Computed values

With DFT (PBEsol), we obtain for Zr2SnGeO8 [I-42m] (remark: doubtful: the cell and its end members may not have kept one structure) an energy of mixing from Zr3GeO8 and Sn3GeO8 in the I-42m structure of 19.18 meV/atom.